When HfRhPdAg (Pmmm) is calculated with TPSS (remark: doubtful: it includes the strain energy of another functional's geometry), the energy of formation is -0.62 eV/atom. When Na2ThCl6 (P-31m) is calculated with r2SCAN+D3(BJ)-ATM, the energy of formation is -2.35 eV/atom. We ran PET-MAD-S 1.6 (machine-learned potential) on V2AuCu (P4mm) and found that its energy of formation is 0.01 eV/atom. When Zn3Si (Pmmm) is calculated with r2SCAN-L (remark: doubtful: it includes the strain energy of another functional's geometry), the energy of formation is 0.25 eV/atom. We ran rSCAN on Li2CdZnAs2 (R3m) (remark: doubtful: it includes the strain energy of another functional's geometry) and found that its energy of formation is -0.58 eV/atom. When Cu2CdGeS3Se (Cm) is calculated with BEEF-vdW, the energy of formation is -0.43 eV/atom. We ran DFT (PBEsol) on triclinic CaGe2O5 and found that its energy of formation is -2.17 eV/atom. We ran r2SCAN+rVV10 on Cd2Hg3Zn3Se8 (P3m1) and found that its energy of formation is -0.54 eV/atom. When CaSb2TiO6 (R3) is calculated with MS1, the energy of formation is -2.22 eV/atom. When Cs2AuGaH6 (Cm) is calculated with rMS-RPBEl (remark: doubtful: it includes the strain energy of another functional's geometry), the energy of formation is -0.14 eV/atom. When NaH2SI (Pmma) is calculated with DFT (r2SCAN), the energy of formation is -0.73 eV/atom. We ran PET-OMat-S (machine-learned potential) on Ti6GeSi2 (P-62m) and found that its energy of formation is -0.64 eV/atom. When ordered Ba0.5Ca0.5O (P63/mmc) is calculated with DFT (r2SCAN), the energy of formation is -2.92 eV/atom. We ran DFT (r2SCAN) on SrZn5 (P6/mmm) and found that its energy of formation is -0.23 eV/atom. When TiMo3S4Te4 (P3m1) is calculated with HSE06+D3(BJ), the energy of formation is -0.73 eV/atom. When BiSbS2Te (Cm) is calculated with GAM (remark: doubtful: it includes the strain energy of another functional's geometry), the energy of formation is -0.13 eV/atom.